With DFT-HSE06, we obtain for MgAl6As4Se4 [F-43m] a computed band gap of 2.15 eV.
With DD-RSH-CAM with spin-orbit coupling, we obtain for sodium lanthanum titanate (NaLaTi2O6) [Pmn21, #31] a computed excess of the least direct gap over the band gap by DD-RSH-CAM of 0.06 eV.